Simulation summary

1. gas-phase reaction Ir(EtCp)(cod) + H2 → IrH(cod) + EtCpH, cod: 1,5-cyclooctadiene: r2SCAN-D4//PBE0-D3(BJ) (remark: not checked against measurements) heat of reaction at 298 K (ΔH, negative if exothermic) 228.2 kJ mol⁻¹
2. the gas-phase ligand exchange ZnCl2 + Al(CH3)3 → Zn(CH3)Cl + Al(CH3)2Cl: ωB97M-V//ωB97X-D3(BJ) (remark: not checked against measurements) heat of reaction ΔH at 298 K -49.8 kJ mol⁻¹, ΔrG(100 °C, 1 bar) -54.5 kJ mol⁻¹, ΔrG(200 °C, 1 bar) -56.1 kJ mol⁻¹, ΔrG(300 °C, 1 bar) -57.8 kJ mol⁻¹, ΔrG(400 °C, 1 bar) -59.4 kJ mol⁻¹
3. gas-phase reaction AlH2(hfac) → Al(hfac) + H2, hfac: hexafluoroacetylacetonate: optB88-vdW//PBE0-D3(BJ) (remark: not checked against measurements) ΔH_rxn at 298 K 118.1 kJ mol⁻¹
4. the gas-phase reaction Al(CH3CH(CH2)CH3)2(Me-amd) → AlH(CH3CH(CH2)CH3)(Me-amd) + CH3C(CH2)CH3, Me-amd: N,N'-dimethylacetamidinate: PBE0-D3(BJ) (remark: not checked against measurements) ΔH_rxn at 298 K 111.7 kJ mol⁻¹, reaction entropy at 298 K and 1 bar 182 J/(mol K)
5. gas-phase reaction ZrEt4 + H2O → ZrEt3(OH) + C2H6: CCSD(T)//PBE0-D3(BJ) (remark: not checked against measurements) heat of reaction at 298 K (ΔH, negative if exothermic) -196.6 kJ mol⁻¹
6. gas-phase reaction Al(iPr-amd)Cl2 → AlCl2 + iPr-amd, iPr-amd: N,N'-diisopropylacetamidinate: r2SCAN-D4//PBE0-D3(BJ) (remark: not checked against measurements) ΔH_rxn at 298 K 501.9 kJ mol⁻¹
7. the gas-phase silylation Nb((CH3)3CN)(N(CH3)2)3 + Si2H6 → Nb((CH3)3CN)(N(CH3)2)2(SiH3) + SiH3N(CH3)2: ωB97M-V//ωB97X-D3(BJ) (remark: not checked against measurements) heat of reaction ΔH at 298 K 18.4 kJ mol⁻¹, ΔrG(100 °C, 1 bar) 1.4 kJ mol⁻¹, ΔrG(200 °C, 1 bar) -2.9 kJ mol⁻¹, ΔrG(300 °C, 1 bar) -7.0 kJ mol⁻¹, ΔrG(400 °C, 1 bar) -11.1 kJ mol⁻¹
8. gas-phase reaction Al(CH3CH(CH2)CH3)3 → Al(CH3CH(CH2)CH3)2(CH3) + CH3CHCH2: r2SCAN-D4//PBE0-D3(BJ) (remark: not checked against measurements) ΔH_rxn at 298 K 80.3 kJ mol⁻¹
9. the gas-phase ligand exchange MoH2Cp2 + Al(CH3)3 → MoH(CH3)Cp2 + AlH(CH3)2: PW6B95-D3(BJ)//ωB97X-D3(BJ) (remark: not checked against measurements) heat of reaction ΔH at 298 K 80.1 kJ mol⁻¹
10. the gas-phase reaction H2O2 → H2 + O2: rev-vdW-DF2//PBE0-D3(BJ) (remark: not checked against measurements) ΔH_rxn at 298 K 107.8 kJ mol⁻¹
11. gas-phase silyl group transfer between WO2Cl2 and Si2H6 producing WO2(SiH3)Cl and SiH3Cl: ωB97M-V//ωB97X-D3(BJ) (remark: not checked against measurements) heat of reaction ΔH at 298 K 20.2 kJ mol⁻¹, ΔrG(100 °C, 1 bar) 15.4 kJ mol⁻¹, ΔrG(200 °C, 1 bar) 14.5 kJ mol⁻¹, ΔrG(300 °C, 1 bar) 13.7 kJ mol⁻¹, ΔrG(400 °C, 1 bar) 13.0 kJ mol⁻¹
12. the gas-phase reaction Si3H8 → Si(SiH3)2 + H2: ωB97M(2)//PBE0-D3(BJ) heat of reaction at 298 K (ΔH, negative if exothermic) 229.4 kJ mol⁻¹
13. gas-phase reaction SbH2(OEt) → SbH + EtOH: PBE0-D3(BJ) (remark: not checked against measurements) heat of reaction at 298 K (ΔH, negative if exothermic) 94.4 kJ mol⁻¹, reaction entropy at 298 K and 1 bar 145 J/(mol K)
14. exchange reaction Ir(acac)(CO)2 (g) + BCl3 (g) → IrCl(CO)2 (g) + BCl2OC(CH3)(CHC(CH3)(O)) (g), acac: acetylacetonate: PBE0-D3(BJ)//ωB97X-D3(BJ) (remark: not checked against measurements) heat of reaction ΔH at 298 K -13.0 kJ mol⁻¹
15. gas-phase silylation Al(CH3CH(CH3)O)(CH3)2 + SiH4 → Al(SiH3)(CH3)2 + CH3CH(CH3)OH: PBE0-D3(BJ)//ωB97X-D3(BJ) (remark: not checked against measurements) heat of reaction ΔH at 298 K 127.9 kJ mol⁻¹
16. gas-phase reaction Rh(OAc)3 + H2 → RhH(OAc)2 + AcOH: ωB97M(2)//PBE0-D3(BJ) (remark: not checked against measurements) heat of reaction at 298 K (ΔH, negative if exothermic) 30.8 kJ mol⁻¹
17. gas-phase reaction BCl2(OEt) → BCl2(OH) + C2H4: ωB97M(2)//PBE0-D3(BJ) (remark: not checked against measurements) heat of reaction at 298 K (ΔH, negative if exothermic) 65.6 kJ mol⁻¹
18. gas-phase reaction Ta(NEt2)5 → Ta(NHEt)(NEt2)4 + C2H4: ωB97M-V//PBE0-D3(BJ) (remark: not checked against measurements) heat of reaction at 298 K (ΔH, negative if exothermic) 65.1 kJ mol⁻¹, Gibbs free energy change of the reaction at 298 K and 1 bar 10 kJ mol⁻¹, Gibbs free energy change of the reaction at 500 K and 1 bar -27 kJ mol⁻¹, Gibbs free energy change of the reaction at 700 K and 1 bar -63 kJ mol⁻¹
19. gas-phase reaction Al(CH3)2Cl → Al(CH3)Cl + CH3: optB88-vdW//PBE0-D3(BJ) (remark: not checked against measurements) ΔH_rxn at 298 K 324.6 kJ mol⁻¹
20. gas-phase reaction SiCl3OH → SiCl2OH + Cl: ωB97M(2)//PBE0-D3(BJ) (remark: not checked against measurements) ΔH_rxn at 298 K 469.8 kJ mol⁻¹
21. the gas-phase reaction SiH3OCH(CH2N(CH3)2)(CH3) → CH3N(CH2)CH3 + SiH3OCHCH3: RPBE//PBE0-D3(BJ) (remark: not checked against measurements) ΔH_rxn at 298 K 247.5 kJ mol⁻¹
22. the gas-phase reaction Te(OEt)2 → TeH(OEt) + MeCHO: CCSD(T)//PBE0-D3(BJ) (remark: not checked against measurements) heat of reaction at 298 K (ΔH, negative if exothermic) 47.0 kJ mol⁻¹
23. gas-phase abstraction Ru(cymene)(chd) + H → Ru(cyclo[CH2CHCHCHCHCH])(cymene) + H2, chd: 1,3-cyclohexadiene, cymene: p-cymene: ωB97M-V//ωB97X-D3(BJ) (remark: this method missed its lab check on transition metals' reaction enthalpies) heat of reaction ΔH at 298 K -76.0 kJ mol⁻¹, ΔrG(100 °C, 1 bar) -87.9 kJ mol⁻¹, ΔrG(200 °C, 1 bar) -91.1 kJ mol⁻¹, ΔrG(300 °C, 1 bar) -94.4 kJ mol⁻¹, ΔrG(400 °C, 1 bar) -97.6 kJ mol⁻¹
24. gas-phase ligand-exchange reaction MoO2Cl2 + AlH(CH3)2 → MoH(O)2Cl + Al(CH3)2Cl: ωB97M-V//ωB97X-D3(BJ) (remark: not checked against measurements) heat of reaction ΔH at 298 K -52.1 kJ mol⁻¹, ΔrG(100 °C, 1 bar) -55.3 kJ mol⁻¹, ΔrG(200 °C, 1 bar) -56.2 kJ mol⁻¹, ΔrG(300 °C, 1 bar) -57.0 kJ mol⁻¹, ΔrG(400 °C, 1 bar) -57.8 kJ mol⁻¹
25. gas-phase reaction Ru(C2H5)Cp(CO) + Si(NH2)4 → RuH(NHSi(NH2)3)(C2H5)Cp(CO), second reactant: a molecular model of an amino group; surface modeled: silicon nitride: PBE0-D3(BJ)//ωB97X-D3(BJ) (remark: not checked against measurements; a species has a lower, rearranged form) heat of reaction ΔH at 298 K 67.3 kJ mol⁻¹
26. gas-phase reaction AlCl3 → AlCl2 + Cl: RPBE//PBE0-D3(BJ) (remark: not checked against measurements) ΔH_rxn at 298 K 439.5 kJ mol⁻¹
27. gas-phase reaction GeH3(NEt2) → GeH2 + HNEt2: ωB97M(2)//PBE0-D3(BJ) (remark: not checked against measurements) heat of reaction at 298 K (ΔH, negative if exothermic) 146.9 kJ mol⁻¹
28. gas-phase reaction BiH2Et → BiH + C2H6: ωB97M(2)//PBE0-D3(BJ) (remark: not checked against measurements; spin-orbit coupling is treated only roughly) heat of reaction at 298 K (ΔH, negative if exothermic) -23.9 kJ mol⁻¹
29. gas-phase reaction RuCl2(CO)3 → RuCl2(CO)2 + CO: r2SCAN+rVV10//PBE0-D3(BJ) (remark: not checked against measurements) ΔH_rxn at 298 K 147.5 kJ mol⁻¹
30. gas-phase ligand exchange Ta((CH3)3CN)(N(CH3)2)3 + AlH3 → TaH((CH3)3CN)(N(CH3)2)2 + AlH2(N(CH3)2): r2SCAN-D4//ωB97X-D3(BJ) (remark: not checked against measurements) heat of reaction ΔH at 298 K -9.3 kJ mol⁻¹
31. gas-phase reaction Pt(MeCp)(CH3)3 → Pt(MeCp)(CH3)2 + CH3: r2SCAN+rVV10//PBE0-D3(BJ) (remark: not checked against measurements) ΔH_rxn at 298 K 203.2 kJ mol⁻¹
32. gas-phase reaction WCl5 + SiH(OSiH3)3 → W(Si(OSiH3)3)Cl4 + HCl, second reactant: a molecular model of a hydride; surface modeled: silica: PBE0-D3(BJ)//ωB97X-D3(BJ) (remark: not checked against measurements; the new group bends back onto the metal, which a surface may not allow; strong spin-orbit coupling is left out) heat of reaction ΔH at 298 K 57.6 kJ mol⁻¹